With LAK on r2SCAN geometries, we obtain for an In atom (bonded to 6 O; 3.83 Å from the defect) (the higher in coupling of 2 such) at an O vacancy holding one H (charge +1; as H on metal; the missing O was bonded to 2 In and 1 Zn; nearest metals In at 2.0 Å, In at 2.1 Å, Zn at 2.2 Å, Zn at 3.1 Å and Ga at 3.2 Å) in low-density amorphous InGaZnO4 (5.24 g/cm³) (remark: such values missed their lab check, which had only other elements; a learned potential made the glass) a nuclear quadrupole interaction constant C_Q(¹¹⁵In) of 65 MHz.